Simulation summary

Task: estimate the DFT-PBEsol result for a (110) surface slab of W (≈13 Å thick, W → Ru substitution at the outermost W sites).
Answer: density of states within about 0.2 eV of the Fermi level 1.119 states/eV per atom

Q: What does r2SCAN+D3(BJ) give for the (11-20) InGaZnO4 surface [R3m, #160] (6.6 Å thick film)?
A: The electron affinity is 4.39 eV.

Q: What does HSE06@PBE give for AlGa2Nb3N8 [Pm]?
A: The calculated band gap is 1.98 eV.

Q: What does r2SCAN+D3(BJ) give for a sheet of PbSiAs2 [R3m] (1 layer) (remark: doubtful)?
A: The electron affinity is 3.42 eV.